DFT results

## CsK2Sc(PO4)2 [P-3m1]
r2SCAN meta-GGA results
first-order pressure coefficient of the electronic gap: 24.2 meV/GPa
calculated dE_g/d ln V: -1.52 eV
calculated aV (lowest direct gap): -2.08 eV
bulk modulus: 62.9 GPa